Task: estimate the HSE06 ΔSCF result for a Si atom (bonded to 4 O at 1.58 to 1.73 Å; 2.6 Å from the defect's centre; 0.7 Å into the amorphous SiO2 from the interface) at an O vacancy (charge +2; 1.9 Å into the amorphous SiO2 from the interface) in a stack of monoclinic HfO2(001) on amorphous SiO2 (remark: atoms' shifts narrowly missed their lab check; one small model of the interface; includes a wider rearrangement of the stack; the frozen core made Si's shifts 12% too large in test molecules; not converged with the cell's size).
Answer: Si 2p BE shift vs. the same atom without the defect 0.68 eV

Q: What does HSE06 ΔSCF give for a Si atom (bonded to 3 O at 1.62 to 1.69 Å and 1 Si at 2.38 Å; 1.3 Å from the defect's centre; 1.1 Å into the amorphous SiO2 from the SiO2/HfO2 interface nearest the channel's upper face) at an O vacancy (charge 0; 2.1 Å into the amorphous SiO2 from the SiO2/HfO2 interface nearest the channel's upper face) in a stack of HfO₂/SiO₂/(001) Si heterostructure (remark: atoms' shifts narrowly missed their lab check; one small model of the interface; the frozen core made Si's shifts 12% too large in test molecules)?
A: The Si 2p BE shift vs. the same atom without the defect is -0.67 eV.

Task: estimate the r²SCAN ΔSCF on HSE06 geometries result for a Si atom (bonded to 3 Si at 2.36 to 2.37 Å; 0.0 Å from the defect's centre; 0.6 Å into the Si from the interface) at a Si dangling bond (backed by three Si, a centre of the Pb family) (charge -1; 0.6 Å into the Si from the interface) in a stack of SiO₂/Si(111) stack (structure 2) (remark: atoms' shifts narrowly missed their lab check; one small model of the interface; the frozen core made Si's shifts 12% too large in test molecules).
Answer: Si 2p BE shift (zero at the mean line inside defect-free Si) -1.48 eV

Q: What does HSE06 ΔSCF give for a Si atom (bonded to 4 Si at 2.36 to 2.37 Å; 2.5 Å from the defect's centre; 0.7 Å into the Si from the interface) at interstitial H (charge -1; 1.9 Å into the Si from the interface) in a stack of strained Si pseudomorphic on Si₀.₇₅Ge₀.₂₅(001) (remark: atoms' shifts narrowly missed their lab check; one small model of the interface; the frozen core made Si's shifts 12% too large in test molecules)?
A: The Si 2p BE shift vs. the same atom without the defect is -0.36 eV.

Q: What does r²SCAN ΔSCF on HSE06 geometries give for a Si atom (bonded to 4 O at 1.58 to 1.76 Å; 2.4 Å from the defect's centre; 6.0 Å into the amorphous SiO2 from the other interface) at interstitial H (charge +1; 4.9 Å into the amorphous SiO2 from the interface) in a stack of Si₀.₇₅Ge₀.₂₅(110)/SiO₂ heterostructure with the Si₀.₇₅Ge₀.₂₅ epitaxially strained to Si (remark: atoms' shifts narrowly missed their lab check; one small model of the interface; a final state kept from drawing electrons into an empty level; the frozen core made Si's shifts 12% too large in test molecules)?
A: The Si 2p BE shift vs. the same atom without the defect is 1.99 eV.

Task: estimate the HSE06 ΔSCF on r²SCAN geometries result for Mg on Ga's site next to Si on Ga's site in wurtzite GaN [P63mc] (charge 0, atom: Si with 4 N at 1.74 to 1.79 Å, part of the defect) (remark: such values missed their lab check; the frozen core may make Si's shifts 10 to 20% too large).
Answer: Si 2p BE shift referenced to the silicon-on-gallium defect with charge +1 -0.51 eV

Task: estimate the r²SCAN ΔSCF result for a vanadium dopant on a Si site in sinoite (disilicon dinitride oxide) (charge +1, atom: Si with 1 O at 1.61 Å and 3 N at 1.71 to 1.76 Å, 3.0 Å from the defect) (remark: such values missed their lab check; the frozen core may make Si's shifts 10 to 20% too large).
Answer: Si 2p core-level shift (CLS) referenced to the ideal bulk crystal 0.79 eV, initial-state Si 2p binding-energy shift with respect to the pristine crystal 0.87 eV and final-state contribution to the Si 2p core-level shift relative to the perfect crystal -0.08 eV

Task: estimate the PBEsol ΔSCF on HSE06 geometries result for a Si atom (bonded to 3 C at 1.82 to 1.83 Å; 2.1 Å from the defect's centre; 6.1 Å into the 4H-SiC from the interface at the C face (000-1) of 4H-SiC) at a C vacancy (charge +2; 6.4 Å into the 4H-SiC from the interface at the Si face (0001) of 4H-SiC) in a stack of SiO₂ on the {0001} faces of 4H-SiC (remark: atoms' shifts narrowly missed their lab check; one small model of the interface; the frozen core made Si's shifts 12% too large in test molecules).
Answer: Si 2p binding energy shift with respect to the average in the interior of defect-free 4H-SiC 1.00 eV, initial-state contribution to the Si 2p core-level shift relative to the mean line position inside defect-free 4H-SiC 1.44 eV and core-hole screening component of the silicon 2p XPS shift from the mean peak position inside the 4H-SiC without the defect -0.44 eV

Task: estimate the PBEsol ΔSCF on HSE06 geometries result for a Si atom (bonded to 3 O at 1.62 to 1.66 Å and 1 Si at 2.47 Å; 1.3 Å from the defect's centre; 5.6 Å into the amorphous SiO2 from the interface) at an O vacancy (charge 0; 5.6 Å into the amorphous SiO2 from the interface) in a stack of Si₀.₅Ge₀.₅(001)/SiO₂ heterostructure with the Si₀.₅Ge₀.₅ epitaxially strained to Si (remark: atoms' shifts narrowly missed their lab check; one small model of the interface; the alloy is an ordered stand-in; a final state kept from drawing electrons into an empty level; the frozen core made Si's shifts 12% too large in test molecules; includes this model's interface dipole).
Answer: Si 2p binding energy shift referenced to the average in the interior of defect-free Si₀.₅Ge₀.₅ 3.52 eV, Si 2p initial-state shift with respect to the average binding energy in the interior of the Si₀.₅Ge₀.₅ without the defect 1.54 eV and contribution of final-state effects to the silicon 2p XPS peak shift from the mean position inside the Si₀.₅Ge₀.₅ without the defect 1.98 eV

Task: estimate the r²SCAN ΔSCF result for a Si dopant on a La site neighboring an O-site vacancy in A-lanthana (charge +3, on the O site with 6 La at 2.73 Å and the O site with 4 La at 2.37 to 2.45 Å, atom: Si with 4 O at 1.66 to 1.68 Å, part of the defect) (remark: such values missed their lab check; the frozen core may make Si's shifts 10 to 20% too large).
Answer: Si 2p BE shift referenced to the silicon-on-lanthanum defect with charge +1 0.17 eV, initial-state component of the Si 2p XPS chemical shift, referenced to silicon substituting for lanthanum in the +1 charge state 0.17 eV and final-state component of the Si 2p CLS (vs. Si_La with q = +1) 0.00 eV

Task: estimate the PBEsol ΔSCF on r²SCAN geometries result for a Be dopant on a B site neighboring a Si dopant on a B site in h-boron nitride [P6₃/mmc, #194] (at the measured lattice, charge 0, atom: Si with 4 N at 1.62 to 2.01 Å, part of the defect) (remark: such values missed their lab check; the frozen core may make Si's shifts 10 to 20% too large).
Answer: Si 2p BE shift referenced to the silicon-on-boron defect with charge +1 -1.20 eV

Q: What does HSE06 ΔSCF on r²SCAN geometries give for a Ge dopant on a Zr site neighboring a Si dopant on a Zr site in m-zirconium dioxide (charge -2, atom: Si with 4 O at 1.62 to 1.69 Å, part of the defect) (remark: such values missed their lab check; the frozen core may make Si's shifts 10 to 20% too large)?
A: The Si 2p BE shift referenced to the silicon-on-zirconium defect with charge 0 is -0.79 eV.